Computed values

According to DFT (r2SCAN), K2Au2ZrTe4 (C2) (remark: doubtful: this method may have relaxed the cell to another structure than the given one) has a relative energy taking the C222 atomic ordering with 100% unlike-species pairs as zero of 94.14 meV atom⁻¹.
According to r2SCAN0, K2Ag2TiS4 (P1) (remark: doubtful: it includes the strain energy of another functional's geometry) has a relative energy taking the C222 atomic ordering with 100% unlike-species pairs as zero of 106.0 meV atom⁻¹.